DFT results

ordered Ni₃Si₀.₅Ge₀.₅ (Fm-3m) by PBEsol -> incompressibility 228 GPa